DFT results

Crystal; Method; Remark; Segregation energy from the same defect in bulk CuAl2 (negative if bound) [eV]
diffusion of the pair of substitutional Ti and a vacancy on Al sites along the (112)[1-10] symmetric tilt grain boundary in θ-CuAl2; r2SCAN meta-GGA; "not checked against measurements; the defect's lowest form includes an antisite, and might come apart"; -0.49